DFT results

Q: What does DFT-HSE06 give for an undercoordinated Si atom with three C neighbours near the interface of 4H-SiC/SiO2 on the polar faces of the 4H-SiC (0.8 Å into the 4H-SiC from interface 1, the Si face, (0001), of 4H-SiC against SiO2, total charge -1, reaction: Si-H → H in one of that atom's back bonds) (remark: one path at one site in one model; the bonds that change differ from those named; this method missed its lab check)?
A: The energy of the transition state relative to the neutral passivated site alone and an electron at the conduction edge of 4H-SiC is 3.51 eV and the energy of the final state relative to the neutral passivated site alone and an electron at the conduction edge of 4H-SiC is 3.12 eV.